First-principles data

[DFT-r2SCAN] W₂C (#162), Fᵢ migration (remark: not checked against measurements; reaching this path from the most stable site may cost more): migration energy for three-dimensional diffusion excluding zero-point energy = 2.40 eV, ZPE-corrected migration barrier for 3D diffusion = 2.44 eV
[r2SCAN+rVV10 on rescaled r2SCAN geometries] RuTi (#221), Nᵢ migration (remark: not checked against measurements): migration energy for three-dimensional diffusion excluding zero-point energy = 2.03 eV, 3D diffusion barrier with r2SCAN zero-point correction = 2.01 eV
[r2SCAN+rVV10 on rescaled r2SCAN geometries] TaSi2 (P6222), C migration by the interstitial mechanism (remark: not checked against measurements): migration energy for three-dimensional diffusion excluding zero-point energy = 0.81 eV, 3D diffusion barrier with r2SCAN zero-point correction = 0.75 eV
[RPBE on rescaled r2SCAN geometries] CoSi (#198), Hᵢ migration (remark: not checked against measurements; one hop wasn't confirmed by a DFT saddle, so a barrier may be higher): migration energy for three-dimensional diffusion excluding zero-point energy = 0.86 eV, 3D diffusion barrier with r2SCAN zero-point correction = 0.86 eV
[PBEsol on rescaled r2SCAN geometries] Ti₂CN (#141), Clᵢ migration, in its equilibrium configuration Cl kicks out a host C atom and occupies its site (remark: not checked against measurements; the lowest interstitial has a host atom off its site, which may take a high barrier to reach; in the undisturbed crystal it would dissolve less, bind to vacancies much more strongly and perhaps move faster; the small cell strains the interstitial, raising its energy; the small cell strains the saddle, raising its energy; a lower path may have been missed; reaching this path from the most stable site may cost more): migration energy for three-dimensional diffusion excluding zero-point energy = 4.63 eV, 3D diffusion barrier with r2SCAN zero-point correction = 4.62 eV
[r2SCAN+rVV10 on rescaled r2SCAN geometries] IrO₂ (#136), Cᵢ migration, in its equilibrium configuration C kicks out a host O atom and occupies its site (remark: not checked against measurements): migration energy for three-dimensional diffusion excluding zero-point energy = 1.88 eV, 3D diffusion barrier with r2SCAN zero-point correction = 1.85 eV
[PBEsol on rescaled r2SCAN geometries] Ta₄N₃ (#139), Cᵢ migration, along the migration path, C displaces a host N atom and occupies its site (remark: not checked against measurements; a lower path may have been missed): migration energy for three-dimensional diffusion excluding zero-point energy = 4.75 eV, 3D diffusion barrier with r2SCAN zero-point correction = 4.73 eV
[DFT-r2SCAN] Nb₄N₃ (#139), Bᵢ migration, along the migration path, B displaces a host N atom and occupies its site (remark: not checked against measurements; a lower path may have been missed): migration energy for three-dimensional diffusion excluding zero-point energy = 4.65 eV, ZPE-corrected migration barrier for 3D diffusion = 4.62 eV
[r2SCAN+rVV10 on rescaled r2SCAN geometries] Ni₃Si (#221), Heᵢ migration (remark: not checked against measurements): migration energy for three-dimensional diffusion excluding zero-point energy = 0.48 eV, 3D diffusion barrier with r2SCAN zero-point correction = 0.45 eV
[DFT-r2SCAN] IrSi (#62), Sᵢ migration, along the migration path, S displaces a host Si atom and occupies its site (remark: not checked against measurements): migration energy for three-dimensional diffusion excluding zero-point energy = 1.89 eV, ZPE-corrected migration barrier for 3D diffusion = 1.86 eV
[PBEsol on rescaled r2SCAN geometries] NbAl3 (I4/mmm), S migration by the interstitial mechanism (remark: not checked against measurements; reaching this path from the most stable site may cost more): migration energy for three-dimensional diffusion excluding zero-point energy = 1.21 eV, 3D diffusion barrier with r2SCAN zero-point correction = 1.18 eV
[DFT-r2SCAN] Re (#194), Fᵢ migration (remark: not checked against measurements; reaching this path from the most stable site may cost more): migration energy for three-dimensional diffusion excluding zero-point energy = 1.55 eV, ZPE-corrected migration barrier for 3D diffusion = 1.52 eV
[PBEsol on rescaled r2SCAN geometries] W (#229), Arᵢ migration (remark: not checked against measurements; the small cell strains the interstitial, raising its energy; the small cell strains the saddle, raising its energy): migration energy for three-dimensional diffusion excluding zero-point energy = 0.27 eV, 3D diffusion barrier with r2SCAN zero-point correction = 0.26 eV
[PBEsol on rescaled r2SCAN geometries] Ti₂AlN (#194), Clᵢ migration (remark: not checked against measurements): migration energy for three-dimensional diffusion excluding zero-point energy = 5.10 eV, 3D diffusion barrier with r2SCAN zero-point correction = 5.10 eV
[RPBE on rescaled r2SCAN geometries] ZrSi₂ (#63), Heᵢ migration (remark: not checked against measurements; reaching this path from the most stable site may cost more): migration energy for three-dimensional diffusion excluding zero-point energy = 1.88 eV, 3D diffusion barrier with r2SCAN zero-point correction = 1.85 eV
[DFT-r2SCAN] ZrC (Fm-3m), B migration by the interstitial mechanism (remark: not checked against measurements): migration energy for three-dimensional diffusion excluding zero-point energy = 0.38 eV, ZPE-corrected migration barrier for 3D diffusion = 0.38 eV